DFT results

We ran GGA-PBEsol on the (010) surface plane of orthorhombic VPtNi (space group Imm2, no. 44) (thickness t = 7.3 Å) (remark: doubtful: it includes the strain energy of another functional's geometry) and found that its γ_surf is 3.1 J m-2. We ran GGA-PBEsol on the (100) surface of PdPtGeSi (space group Pmn21) (5.4 Å film) and found that its γ_surf is 1.5 J m-2. We ran r²SCAN on Rb substituting for K in α-KHF2 (space group I4/mcm) (1 in 8) and found that its cell parameter a is 5.636 Å, its cell length c is 6.775 Å, its average bond length at the dopant site (8 nearest neighbors) is 2.824 Å and its relative change in volume per atom is 2.082 %. We ran GGA-PBEsol on cubic CaTaO3 (space group Pm-3m, no. 221) and found that its calculated band gap is 0.0 eV.